| Compound | Space group | Method | Lowest Γ-point phonon frequency excluding acoustic modes (imaginary reported as negative) [cm^-1] |
|---|---|---|---|
| trigonal ordered In₀.₅Ga₀.₅As₀.₅Sb₀.₅ | P3m1 | CHGNet 0.3.0 (machine-learned potential) | 23.08 |